First-principles data

Formula, Space group, System, Method, Remark, Result, measured
rhombohedral In₆GaN₇, "R3̄, #148", -, HSE06, -, theoretical widest gap in the density of states around EF 1.147 eV; theoretical electronic gap between occupied and empty levels 1.147 eV, -
triclinic Ga₈Te₂Se₅S, "P1, #1", "Cl substitutional on Te (site 2 of 2), site fraction 1/4", HSE06+D3(BJ), doubtful, theoretical widest gap in the density of states around EF 0.999 eV, -
orthorhombic Ta₂O₅ (tantalum pentoxide), "Cmmm, #65", -, AM05, -, theoretical widest gap in the density of states around EF 2.190 eV; theoretical electronic gap between occupied and empty levels 2.190 eV, Ta2O5 (phase not stated): band gap = 4.2 eV (300 K)
rhombohedral MgCd₅S₆, "R3, #146", "Zn substitutional on Cd (site 3 of 3), site fraction 1/20", HISS, -, theoretical widest gap in the density of states around EF 3.073 eV; theoretical electronic gap between occupied and empty levels 3.073 eV, -
Zn5S2SeTe2, R3m, "neutral S vacancy (site 2 of 2), 40-atom cell", HSE06, -, theoretical widest gap in the density of states around EF 0.922 eV; theoretical electronic gap between occupied and empty levels 0.922 eV, -
orthorhombic Ag₃PSe₄, "Pmn2₁, #31", -, HSE06, -, theoretical widest gap in the density of states around EF 1.389 eV; theoretical electronic gap between occupied and empty levels 1.389 eV, -
chalcopyrite CuInS2, I-42d, -, HISS, -, theoretical widest gap in the density of states around EF 1.940 eV; theoretical electronic gap between occupied and empty levels 1.940 eV, "band gap = 1.5 eV (chalcopyrite, 298 K)"
tetragonal MgZnO₂, "I4̄2d, #122", "neutral Mg vacancy, +0.75% biaxial strain in the (001) plane, 32-atom supercell", SCAN+rVV10, -, theoretical widest gap in the density of states around EF 1.704 eV; theoretical electronic gap between occupied and empty levels 0.296 eV, "Mg0.5Zn0.5O (alloy): band gap = 4.5 eV (film, metastable solid solution)"